DFT results

According to harmonic transition-state theory on RPBE//rev-vdW-DF2, Si$_2$H$_6$* → SiH$_3$SiH$_2$* + H* on acac-precovered Mo(110) (2.3 acac/nm²) (1.75 nm² cell, acac: acetylacetonate) (remark: the layer has a lower arrangement that the search missed; further bonds break past the saddle) has a log10(reaction probability per collision from the gas) at 300 °C, site blocking by the layer ignored of -2.8.
At the harmonic transition-state theory on optB88-vdW//rev-vdW-DF2 level, CH$_3$CH(CH$_3$)OH* → CH$_3$CH(CH$_3$)O* + H* on Ir(111) precovered with 1.9 hfac nm⁻² (1.61 nm² cell, hfac: hexafluoroacetylacetonate) (remark: the same calculation in rev-vdW-DF2 missed its lab check on clean surfaces' barriers; any barrier to entering the layer is left out; may be too fast, as any rise to the separated fragments isn't counted) shows a log10(reaction probability per collision from the gas) at 300 °C, site blocking by the layer ignored of -1.2.